amorphous InGaZnO4 of low density (5.24 g/cm³), metal with a share of the trapped electrons at an O vacancy holding one H (charge -1; with two electrons trapped on metals) by r2SCAN (remark: such values missed their lab check; a learned potential made the glass; some sites may ionize in a larger cell; most sites are probably less stable than at charge +1) -> size of the quadrupole coupling C_Q of ⁷¹Ga (highest of 7 sites where that is Ga) 33.6 MHz, scatter (1σ) of the size of the quadrupole coupling C_Q of ⁷¹Ga (over 7 sites where that is Ga) 9.1 MHz
gas-phase reaction Ru(iPr-amd)2(CO)2 → Ru(iPr-amd)2(CO) + CO, iPr-amd: N,N'-diisopropylacetamidinato by ωB97M-V//PBE0-D3(BJ) (remark: this method missed its lab check) -> bond dissociation enthalpy at 298 K 179.3 kJ/mol, Gibbs energy of reaction at 298 K and 1 bar 126 kJ/mol, Gibbs energy of reaction at 500 K and 1 bar 90 kJ/mol, Gibbs energy of reaction at 700 K and 1 bar 54 kJ/mol
N<sub>2</sub>H<sub>4</sub>* → NH<sub>2</sub>NH* + H* on Mo(110) precovered with 1.7 (CH<sub>3</sub>)<sub>3</sub>CN/nm², 1.75 nm² surface supercell by optB88-vdW//rev-vdW-DF2 (remark: the same calculation in rev-vdW-DF2 missed its lab check on clean surfaces' barriers; any barrier to entering the layer is left out) -> energy of the transition state relative to the gas-phase reactant -1.06 eV
monoclinic HfO<sub>2</sub>, interstitial B atom (B<sub>i</sub>), charge +3, atom: B with 4 O at 1.43 to 1.52 Å and 3 Hf at 2.36 to 2.56 Å, part of the defect by PBEsol ΔSCF on r2SCAN geometries (remark: such values missed their lab check, which had only other elements) -> core-level B 1s binding-energy shift (relative to B on Hf's site at charge -1) 1.34 eV
Ru in P6<sub>3</sub>/mmc, P_Ru at the unstable stacking fault along the 1/3[-12-10] slip path on (10-10) by PBEsol on r2SCAN geometries (remark: not checked against measurements; the reference site may not be converged) -> segregation energy (on the site nearest the fault plane, negative if bound) -0.585 eV, segregation energy (on the lowest site near the fault, negative if bound) -0.949 eV
clean Si(100)-p(2×2) surface with buckled dimers, etch step SF4(g) → F (on 1 Si) + SF3 (on 1 Si) (SF4 breaking its S-F bond), 1.18 nm² supercell by RPBE//r2SCAN+rVV10 (remark: not checked against measurements) -> adsorption energy before reaction (negative if bound) 0.05 eV, reaction energy (from the separated reactants to the product) -3.22 eV
α-cristobalite SiO2(101) with 4.9 single silanols per nm², C atom (in C9H23HfN3; bonded to H, N and C) of the adsorbed product of the step O-Hf(NEtMe)3* + H → O-Hf(NEtMe)2(NMeCHMe)* + H2 (earlier: Hf(NEtMe)4 binds at O-H and loses NEtMe as HNEtMe), coverage 0.61 per nm² by HSE06 ΔSCF on r2SCAN+rVV10 geometries (remark: not checked against measurements; the product may have lower forms; about the mean of a spin-split line) -> core-level C 1s binding-energy shift (relative to C bonded to 2 H, N and C in gaseous Hf(NEtMe)4) -1.02 eV
am-Ga<sub>2</sub>O<sub>3</sub>, O atom (bonded to 3 Ga; 3.78 Å from the defect) at interstitial H (charge +1; as a hydroxyl; nearest metals Ga at 2.4 Å, Ga at 2.5 Å, Ga at 3.0 Å, Ga at 3.3 Å and Ga at 3.4 Å) by r2SCAN (remark: not checked against measurements; a learned potential made the glass; without the cell's charged background, about 0.2 eV higher per unit of positive charge; with the core hole its sign may differ) -> initial-state O 1s binding-energy shift (relative to its element's mean in the defect-free film) 0.18 eV, initial-state O 1s binding-energy shift (relative to the same atom without the defect) -0.04 eV
bare Ru(0001) vs. a-SiO<sub>2</sub> (4.1 OH/nm²), initial uptake of tricarbonyl(1,3-cyclohexadiene)ruthenium after the inhibitor acetylacetone (enol) (100 Pa; a full layer wherever it stays), under 10 Pa of precursor by transition-state theory on rev-vdW-DF2//r2SCAN+rVV10 (no better than guessing on published processes) (remark: this method missed its lab check on sticking probabilities; first steps on ideal surfaces, not a film's selectivity; one patch of a glass that a learned potential made; the limits are for a further step that takes 1 s or no time; the slab has a lower form; this approach missed its lab check on selectivity; uptake on Ru(0001) is rough; uptake on SiO2 may be too low) -> lower limit of log10 of the uptake rate on Ru(0001) over that on SiO2 (150 °C) -11.3, lower limit of log10 of the uptake rate on Ru(0001) over that on SiO2 (250 °C) -9.3, lower limit of log10 of the uptake rate on Ru(0001) over that on SiO2 (350 °C) -7.8, upper limit of log10 of the uptake rate on Ru(0001) over that on SiO2 (150 °C) -2.0, upper limit of log10 of the uptake rate on Ru(0001) over that on SiO2 (250 °C) 0.1, upper limit of log10 of the uptake rate on Ru(0001) over that on SiO2 (350 °C) -0.2
gaseous 1,3-butadiene, C atom (bonded to 2 H and C; one of 2 alike), isolated gas-phase molecule by r2SCAN ΔSCF on r2SCAN+rVV10 geometries -> core-level C 1s binding energy (from the vacuum level, calibrated to one measured line) 290.09 eV, core-level C 1s binding-energy shift (relative to C bonded to 4 H in gaseous CH4) -0.75 eV, initial-state part of the C 1s shift (relative to C bonded to 4 H in gaseous CH4) 0.60 eV, final-state (screening) part of the C 1s shift (relative to C bonded to 4 H in gaseous CH4) -1.35 eV
Ag in Fm-3m, freestanding [110]-oriented nanowire, 0.78 nm in diameter,, 8 atoms per unit cell, T = 300 K, transport along the wire axis by PBEsol on rescaled r2SCAN geometries (remark: not checked against measurements) -> ballistic conductance (Fermi level shifted by -0.2 eV) 5.98 G₀, ballistic conductance (Fermi level shifted by -0.1 eV) 6.00 G₀, ballistic conductance (Fermi level shifted by +0.1 eV) 5.68 G₀, ballistic conductance (Fermi level shifted by +0.2 eV) 5.07 G₀
bare W(110) surface, reaction Hf(OtBu)4 → C16H35HfO4* + H* (by C-H scission; Hf(OtBu)4 = tetrakis(tert-butoxo)hafnium) at a full inhibitor layer of (dimethylamino)trimethylsilane (bound by SiMe3(NMe2) → SiC5H14N* + ½ H2; 2.0 per nm²), less one molecule per cell,, 10 Pa gas pressure, 1.48 nm² cell by transition-state theory on r2SCAN+rVV10 (remark: not checked against measurements; with estimated vibrations) -> Arrhenius activation energy of the reaction from the adsorbed state (250 °C) 0.40 eV, log10 of the prefactor of the reaction from the adsorbed state in s⁻¹ (250 °C) 9.7, log10 of the rate constant of the reaction from the adsorbed state in s⁻¹ (250 °C) 5.9, log10 of the reverse rate constant in s⁻¹ (250 °C) 2.6, log10 of the reaction probability per collision (250 °C) -3.2
reaction Ir(MeCp)(cod)(g) + 37/2 H2(g) → Ir(s) + 14 CH4(g), cod: 1,5-cyclooctadiene by CCSD(T) with measured sublimation enthalpies -> reaction enthalpy at 298 K -12.64 eV
amorphous TaC with one Ta atom replaced by Ti, sample mean, one value per site by PBEsol on r2SCAN geometries (remark: not checked against measurements; a learned potential made the glass) -> substitution energy (against bulk Ti and bulk Ta) -0.45 eV
gas-phase formation of ZnHCl and SiHCl<sub>3</sub> from ZnCl<sub>2</sub> and SiH<sub>2</sub>Cl<sub>2</sub> via ligand exchange by transition-state theory with Eckart tunneling on PW6B95-D3(BJ)//ωB97X-D3(BJ) (remark: not checked against measurements) -> log10 of the rate constant in cm³ molecule⁻¹ s⁻¹ (100 °C, high-pressure limit) -24.6, log10 of the rate constant in cm³ molecule⁻¹ s⁻¹ (200 °C, high-pressure limit) -22.3, log10 of the rate constant in cm³ molecule⁻¹ s⁻¹ (300 °C, high-pressure limit) -20.9, log10 of the rate constant in cm³ molecule⁻¹ s⁻¹ (400 °C, high-pressure limit) -19.8
perovskite SrTiO3, (111) film at +1% biaxial strain, space group Cc by r2SCAN+rVV10 (remark: not checked against measurements) -> mean bond length of Sr 2.753 Å, shortest bond of Sr 2.625 Å, effective coordination number of Sr 11.6, largest displacement of Sr from its ideal site 0.07 Å, mean bond length of Ti 1.952 Å, shortest bond of Ti 1.896 Å